Calculated properties

- tetragonal GaInAu₆ (P4/mmm, no. 123): r2SCAN meta-GGA mean Bader charge (Au) -0.27 e, mean Bader charge (In) 0.92 e, mean Bader charge (Ga) 0.69 e
- tetragonal ZnNi₂Mg (P4/mmm, no. 123): r2SCAN meta-GGA mean Bader charge (Mg) 1.58 e, mean Bader charge (Ni) -0.74 e, mean Bader charge (Zn) -0.10 e
- tetragonal AgPd₆Ti (P4/mmm, no. 123): r2SCAN meta-GGA mean Bader charge (Ti) 1.62 e, mean Bader charge (Pd) -0.29 e, mean Bader charge (Ag) 0.13 e
- hexagonal In₅AgY₃ (P6̄2m, no. 189): r2SCAN meta-GGA mean Bader charge (Y) 1.56 e, mean Bader charge (Ag) -0.93 e, mean Bader charge (In) -0.75 e